According to rev-vdW-DF2//r²SCAN+rVV10, the etch step (*Ge)Ge(OH)3 + H(g) → *Ge• + GeH(OH)3(g) (H• breaking the last Ge-Ge back bond) on H-terminated Ge(111) with one H per top-layer Ge atom (cell area 1.25 nm²) (remark: r2SCAN+rVV10 missed its lab check on barriers; no saddle was found; semilocal DFT tends to lower or remove radicals' barriers) has an overall barrier including desorption (largest rise from any state to a later one) of 0.30 eV.
According to DFT (LDA), antipolar orthorhombic HfO2 (Pbca) with 3.12 cat.% La, 3.12 cat.% Y and charge-compensating oxygen vacancies (1.56% of O sites) (zero stress, one Hf30LaYO63 special quasirandom structure (SQS)) (remark: not checked against measurements) has a shortest pseudocubic lattice parameter of 4.966 Å, an intermediate pseudocubic lattice constant of 5.034 Å and a pseudocubic long-axis length of 5.196 Å.
According to r²SCAN+rVV10, the reaction GaCl3(g) → GaCl2* + Cl* (dissociative adsorption; GaCl2 goes to the N rest atom and Cl to the Al adatom) at an adatom and the nearest rest atom (bare Al and bare N) on clean AlN(000-1)-(2×2) with Al adatoms (surface supercell of 1.00 nm²) has a transition-state interatomic distance of the Ga–N bond made in the reaction of 1.91 Å, a transition-state interatomic distance of the Cl–Al bond made in the reaction of 2.23 Å, a transition-state interatomic distance of the Ga–Cl bond broken in the reaction of 2.66 Å and a lower bound on the imaginary frequency of the transition state of 177 cm-1.
At the r²SCAN on r²SCAN+rVV10 geometries level, an N atom (in C12H29N3Ta; bonded to 2 C and Ta, and to Ga of the surface) of the adsorbed product of the step O-H* + Ta(NtBu)(NEt2)3 → O-Ta(NtBu)(NEt2)2* + HNEt2 on amorphous InGaZnO4 with 6.9 OH per nm² (coverage 0.86 per nm²) (remark: one small patch, and a learned potential made the glass; the surface is metastable, as it has a lower form; the product may have lower forms) shows a ground-state QTAIM charge of N of -1.26 e, a Bader charge on core-ionised N, counting the hole's positive charge of -1.19 e and a Bader electrons gained by the adsorbate upon core-hole creation (overestimates the charge transfer) of 0.27.
At the HISS level, a phosphorus substitutional on selenium (PSe) in 2H-WSe2 (spin state with total moment 1 μB for defect charge 0 and 0 μB for defect charge -1) shows a generalised configuration coordinate offset ΔQ between the 0 and -1 charge states of 0.97 amu^½ Å and a maximum displacement of any atom between the q = 0 and q = -1 geometries of 0.05 Å.
According to transition-state theory on r²SCAN+rVV10, a single Bi adatom at a B step (with a triangular microfacet) of Au(111) (remark: this method missed its lab check on barriers) has a terrace diffusion hop rate per path at 25 °C of 3e+10 s⁻¹ and a terrace diffusion hop rate per path at 100 °C of 6.8e+10 s⁻¹.
According to CCSD(T)//ωB97X-D3(BJ), the gas-phase dissociative electron attachment e⁻ + GeCl2(OiPr) → GeCl2 + OiPr⁻ (remark: not checked against measurements) has a thermodynamic threshold (T = 0 K) of 0.05 eV.
According to DD-PBE0 on HSE06 geometries, the indium-indium pair (InSn–InSn) in rutile SnO2 in P4_2/mnm, No. 136 (charge +1, spin 3/2, about C1 symmetry, nucleus: In with 6 O at 2.07 to 2.30 Å, part of the defect, 2.29 Å from the atom with the most spin) (remark: a lower, rearranged state exists; a state with opposed spins is lower; the ground state is unsure; the isotropic part lacks core polarization) has a ¹¹⁵In isotropic hyperfine constant of -33.2 MHz and a ¹¹⁵In dipolar hyperfine coupling T (A∥ = A_iso + 2T) of -0.71 MHz.
At the rev-vdW-DF2//r²SCAN+rVV10 level, the etch step (*Si)Si(OH)3 + H(g) → *Si• + SiH(OH)3(g) (H• breaking the last Si-Si back bond) on Si(111) surface with each topmost Si atom bonded to one H atom (in-plane cell area of 1.15 nm²) (remark: not checked against measurements) shows a pre-reaction adsorption energy (negative = favorable) of -0.07 eV, an energy of reaction for infinitely separated reactants and products of -0.99 eV, an E(adsorbed products) − E(separated reactants) of -1.36 eV and a desorption energy of the gas-phase product of 0.37 eV.
At the DD-PBE0 on HSE06 geometries level, Hf on Ga's site next to Li on Ga's site in β-Ga2O3 in C2/m (charge 0, spin 1/2, on the Ga site with 6 O at a mean 2.00 Å and the Ga site with 6 O at a mean 2.00 Å, about C1 symmetry, nucleus: Ga with 4 O at 1.80 to 1.88 Å, 3.3 Å from the atom with the most spin) (remark: the isotropic part lacks core polarization) shows a gallium-69 contact hyperfine constant of -5.52 MHz and a b(⁶⁹Ga) (axial hf term, A∥ = a + 2b) of 0.46 MHz.
According to optB88-vdW//rev-vdW-DF2, the reaction Ta(N(CH3)2)2* → Ta(N(CH3)2)* + N(CH3)2* on Al-terminated Al3Ta(110) precovered with 17.2 Al per nm² (A = 1.4 nm²) (remark: the same calculation in rev-vdW-DF2 missed its lab check on clean surfaces' barriers; the surface itself rearranges; an adsorbed state may be short-lived; a lower path, on which other bonds change too, may exist) has a reverse reaction barrier with respect to separately adsorbed products of 1.09 eV.
According to DFT-r2SCAN, rhodium diffusing by the vacancy mechanism in NbC in Fm-3m, No. 225 (Nb-site substitutional–vacancy pair, vacancy also on the Nb site) (remark: this method missed its lab check) has an extrinsic diffusion activation energy (fixed vacancy concentration) of 4.05 eV.
At the DFT-HSE06 level, the manganese-tin pair (MnGa–SnGa) in alpha-GaN (charge 0, spin 5/2, about C1 symmetry, nucleus: N with 2 Ga at 1.92 to 1.93 Å, 1 Sn at 2.00 Å and 1 Mn at 2.09 Å, 2.09 Å from the atom with the most spin) shows a ¹⁴N isotropic hyperfine coupling constant of 1.80 MHz, a dipolar hyperfine coupling T of ¹⁴N (A∥ = A_iso + 2T) of 0.35 MHz, a CQ(¹⁴N) of -1.83 MHz, an asymmetry parameter of the electric-field-gradient (EFG) tensor of 0.75, a spin-up minus spin-down electron count in the atom's Voronoi cell of 0.065 electrons and a s-orbital spin population in the atom's PAW sphere of 0.003 electrons.
At the HSE06-D3(BJ)//r²SCAN+rVV10 level, the reaction Zr* + 4 F* + iPrOH(g) → ZrF3(OiPr)(g) + HF(g) at the added Zr atom (originally bonded to 6 F) on β-phase ZrF4(100) with a single added ZrF4 unit (cell area 1.54 nm²) (remark: r2SCAN+rVV10 missed its lab check on which materials etch) shows an overall reaction energy, normalised to the number of atoms removed of 1.92 eV.
At the r²SCAN+rVV10 with HSE06 band edges level, a titanium interstitial (Ti_i) in paraguanajuatite (Bi2Se3) (remark: a lower state may be missing; a further charge may be stable; this method missed its lab check) shows a lowest thermodynamically stable charge state of 1 e.
At the G0W0@ωB97X-D3(BJ)//ωB97X-D3(BJ) level, gaseous NbF5(py) (name: pentafluoro(pyridine)niobium) (remark: not checked against measurements) shows a BE of occupied level 13 (levels counted from the highest, degeneracies grouped) of 16.3 eV, a BE of occupied level 14 (levels counted from the highest, degeneracies grouped) of 17.0 eV, a BE of occupied level 15 (levels counted from the highest, degeneracies grouped) of 17.1 eV, a BE of occupied level 16 (levels counted from the highest, degeneracies grouped) of 17.4 eV, a BE of occupied level 17 (levels counted from the highest, degeneracies grouped) of 19.0 eV and a BE of occupied level 18 (levels counted from the highest, degeneracies grouped) of 21.7 eV.
At the r²SCAN+rVV10 level, a substrate-free ZrO2 film 6 cation layers thick, cut parallel to the (001) plane of the monoclinic P21/c crystal (p(2×1), clean surfaces, 1 Sn on Zr sites per 54 Å², dopants in the central layers) (remark: not checked against measurements) shows an average bond-vector distortion on doping, cation layer 1 from the surface, two-face average of 0.03 Å, an average bond-vector distortion on doping, cation layer 2 from the surface, two-face average of 0.06 Å and an average bond-vector distortion on doping, cation layer 3 from the surface, two-face average of 0.07 Å.
According to transition-state theory on HSE06-D3(BJ)//r²SCAN+rVV10, the reaction Si-O-H* + InMe3 → Si-O-InMe2* + CH4 (next cycle's ligand exchange; following O-H* + SiCl4 → O-SiCl3* + HCl and then O-SiCl3* + H2O → O-SiCl2(OH)* + HCl and then O-SiCl2(OH)* + H2O → O-SiCl(OH)2* + HCl and then O-SiCl(OH)2* + H2O → O-Si(OH)3* + HCl; the grafted Si is bonded to one O of the surface) on hydroxylated α-cristobalite SiO2(101) (single silanols, 4.9 OH/nm²) (simulation cell of area 1.63 nm²) (remark: r2SCAN+rVV10 missed its lab check on barriers) has a log10(r/s⁻¹) per free site from the gas at 1 Torr and 100 °C of 4.1, a log10(r/s⁻¹) per free site from the gas at 1 Torr and 200 °C of 3.4, a log10(r/s⁻¹) per free site from the gas at 1 Torr and 300 °C of 2.9, a log10(r/s⁻¹) per free site from the gas at 1 Torr and 400 °C of 2.7, a log_10 k(100 °C) for barrier crossing by the adsorbed reactant (k in s⁻¹) of 4.9 and a log_10 k(200 °C) for barrier crossing by the adsorbed reactant (k in s⁻¹) of 6.5.
At the HSE06-D3//r²SCAN+rVV10 level, Zr(NEtMe)4 adsorbed on a free monolayer of h-BN (not dissociated, surface concentration 0.74E14 cm-2) (remark: not checked against measurements) shows an E_ads (negative for stable adsorption) of -0.89 eV.
According to DFT-PBEsol, monoclinic HfO2:Se (P21/c, Se on 6.25% of anion sites) (Hf32O60Se4 cell at its equilibrium lattice parameters) has a mean static k value at fixed strain of 21.3, a minimum principal value of the static relative permittivity tensor at fixed strain of 17.9, a median principal value of the static relative permittivity tensor, constant strain of 22.0 and a highest principal component of the static clamped-strain permittivity of 24.0.
According to binary-encounter-Bethe (BEB) theory on G0W0 levels//ωB97X-D3(BJ), gaseous FeF(CO)2 (name: dicarbonylfluoroiron) (remark: not checked against measurements; a ground state's spin is unsure) has an electron-impact TICS at 8 eV of 0.0118 Å², an electron-impact TICS at 10 eV of 0.176 Å², an electron-impact TICS at 12 eV of 0.470 Å², an electron-impact TICS at 15 eV of 1.16 Å², an electron-impact TICS at 20 eV of 2.88 Å² and an electron-impact TICS at 30 eV of 6.14 Å².
According to DFT-r2SCAN, diffusion of the pair of substitutional Mo and a vacancy on Ti sites along the (011) twin boundary in C54 TiSi2 (axes labelled shortest to longest as a, b, c) (remark: not checked against measurements) has a segregation energy relative to the same defect in bulk TiSi2 (negative = favourable) of -0.41 eV.
At the r²SCAN+rVV10 on rescaled r²SCAN geometries level, the V_Al–Br complex in Ru2Al3 in I4/mmm, No. 139 (lowest-energy Al site, Br coordinated by 5 Ru and 5 Al, vacancy formation energy included, Br from HBr releasing H2, Al referenced to the pure element) (remark: not checked against measurements) shows an E_sol (no ZPE) of 3.83 eV and a solution energy including r2SCAN zero-point energy of 3.84 eV.
According to HISS, the fluorine-fluorine pair (F_C–F_i) in 4H-SiC in P6_3mc, No. 186 (at a cubic (k) C lattice site, total spin moment 0 μB in the +2 charge state and 1 μB in the +1 charge state) (remark: this method missed its lab check) has a (+/2+) defect level above the top of the valence band of 2.80 eV and a (+/2+) defect level below the bottom of the conduction band of 0.88 eV.
At the LAK on r²SCAN+rVV10 geometries level, hexagonal 2H-MoSe2 (P63/mmc) with Mo sites 4.17% occupied by V (6.7×10²⁰ dopants/cm³) (ordered uncharged dopants in a bulk layered crystal, r2SCAN+rVV10-optimized lattice of the undoped material, spin-orbit effects ignored) (remark: not checked against measurements) shows an E_VBM − EF (pristine host, rigid bands, equal hole concentration) of 0.292 eV and a D(EF) for rigid bands of the pure host at matched hole density of 3.9e+21 per eV per cm³.
At the DFT-r2SCAN level, interstitial C at the Σ17 (1 -5 5)/(-7 -1 1) asymmetric grain boundary (61.9°) in fluorite CoSi2 (107 sites prescreened with a machine-learned potential, this one at rank 35 from the most stable, 0.99 solute atoms per square nanometre) (remark: not checked against measurements; it moved off that site as it relaxed; may depend on the cell's size) shows a segregation energy with the solute's ground-state site in bulk CoSi2 taken as zero (negative when bound) of 0.00 eV.
According to HSE06 on r²SCAN geometries, a Zn atom (bonded to 4 O; 3.64 Å from the defect) at interstitial H (charge -1; as a hydroxyl; nearest metals Ga at 2.5 Å, Zn at 2.5 Å, In at 3.0 Å, In at 3.0 Å and Ga at 3.0 Å) in non-crystalline In–Ga–Zn oxide with [In]:[Ga]:[Zn] = 1:3:6 (remark: such values missed their lab check; a learned potential made the glass; it may ionize in a larger cell; metals trap two of the electrons, and in HSE06 such forms are almost never as stable as charge +1; the sign means little, as η is near 1) has a C_Q(⁶⁷Zn) of -13.0 MHz.
At the PBEsol on rescaled r²SCAN geometries level, an unsupported (10-10) film with a thickness of 0.37 nm, made of TaSi2 in P6_222, No. 180 (5 atomic layers, symmetric Si termination, as-cut d12 = 0.66 Å to the subsurface Si layer, T = 300 K, I ∥ [1-210]) (remark: not checked against measurements) shows a ballistic electrical conductance per unit transverse length of 2.96 G₀/nm, a Sharvin conductance per unit cross section GSh/A of 0.624 ×10¹⁵ S/m², a ballistic conductance per unit area relative to bulk of 1.67 and a fraction of bulk conductivity at the same constant scattering time of 1.79.
At the RPBE ΔSCF on r²SCAN+rVV10 geometries level, a C atom (bonded to H and 2 C, and to 3 Mo of the surface; one of 2 alike) of intact adsorbed Mo(C6H6)2 on clean (110) surface of molybdenum (areal coverage of 0.89 per square nanometer) (remark: not checked against measurements; partly dissociated, with a bond stretched by over 18%) shows a core-level C 1s binding-energy shift (relative to C bonded to H, 2 C and Mo in gaseous Mo(C6H6)2, after adding the adsorbate-free surface's work function) of -0.97 eV.
At the r²SCAN on r²SCAN+rVV10 geometries level, a surface Cu atom (bonded to 8 Cu, and to Cl and Si of the adsorbate; 0.1 Å above the adsorbate-free surface's top heavy atom; one of 2 alike) beside reacted SiHCl3 (split into Cl2HSi (on Cu) and Cl (on Cu)) on clean (100) surface of copper (areal coverage of 0.99 per square nanometer) (remark: other products may be lower) shows a ground-state QTAIM charge of Cu of 0.11 e, a Bader charge on core-ionised Cu, counting the hole's positive charge of 0.60 e and a range (max − min) of Cu 2p3/2 shifts over like atoms in the initial-state approximation of 0.28 eV.
According to r²SCAN on HSE06 geometries, Tc on Zr's site in monoclinic ZrO2 in P21/c (charge -1, spin 1, about C1 symmetry, nucleus: O with 3 Zr at 2.13 to 2.25 Å and 1 Tc at 2.22 Å, 2.22 Å from the atom with the most spin) has an electric quadrupole interaction constant eQV_zz/h of O-17 of -1.64 MHz and a spin-up minus spin-down electron count in the atom's Voronoi cell of 0.028 electrons.
According to r²SCAN+rVV10, a Cl atom (in Cl4Si2; bonded to Si) of the adsorbed product of the step O-H* + O-Si(SiCl3)Cl2* → (O)2Si(SiCl3)Cl* + HCl (earlier: Si2Cl6 binds at O-H and loses Cl as HCl; SiCl3 = trichlorosilyl) on hydroxylated α-Al2O3(0001) termination with 15.3 μ-OH/nm² (areal coverage of 0.73 per square nanometer) (remark: the product may have lower forms) has a d_Cl-Si of 2.09 Å and a height z (z = 0 at the top heavy atom of the adsorbate-free surface) of 2.5 Å.